{"formula": "tetragonal Ta₄MoCr", "sg": "P4/mmm", "case": "(110) surface plane, 4.5 Å thick film", "xc": "HSE03", "calculated bandgap [eV]": 0.00}